P-6m2 NbN(10-10) on P63/mmc AgCoO2(10-10); r2SCAN+rVV10 with HSE06 band edges (remark: this method failed a lab check: a barrier's change between two metals on one substrate); Schottky barrier height for electrons: 1.26 eV; Schottky barrier height for holes: 1.54 eV
GaN with an a-In0.8Ta0.2O1.7 overlayer; r2SCAN with hybrid band edges (remark: a learned potential made the glass; this method failed a lab check: barrier for electrons); conduction band offset (insulator minus the semiconductor): -0.873 eV
PrPd2As2 (I4/mmm); r2SCAN (remark: 4f moments left out); magnetic moment: 0.0 Bohr magnetons per atom
Fm-3m Al(100) on P4/nmm LaCuOS(001); r2SCAN+rVV10 (remark: this method failed a lab check: work of separation); work of separation: 2.11 J m⁻²